First-principles data

When an O atom (bonded to 2 In and 2 Zn; 3.09 Å from the defect) at interstitial H (charge -1; as H on metal; nearest metals Zn at 1.5 Å, Zn at 1.8 Å, Zn at 1.9 Å, Zn at 2.9 Å and Zn at 3.4 Å) in amorphous In-Ga-Zn oxide (In:Ga:Zn = 2:1:3) is calculated with DFT (r2SCAN) (remark: such values missed their lab check; a learned potential made the glass; usually not the lowest form at this charge; includes a lasting rearrangement of the glass), the NQCC C_Q for ¹⁷O is -1.37 MHz and the electric field gradient asymmetry parameter is 0.37. We ran LAK on r²SCAN geometries on an O atom (bonded to 2 Ga and 2 Zn; to 2 Ga and 1 Zn without the defect; 3.21 Å from the defect) at interstitial H (charge -1; as a hydroxyl; nearest metals Ga at 2.5 Å, Zn at 2.6 Å, Zn at 2.7 Å, Ga at 2.7 Å and Ga at 3.6 Å) in amorphous Ga-Zn oxide (Ga:Zn = 1:1) (remark: such values missed their lab check; a learned potential made the glass; metals trap two of the electrons; includes a lasting rearrangement of the glass) and found that its NQCC C_Q for ¹⁷O is 2.37 MHz.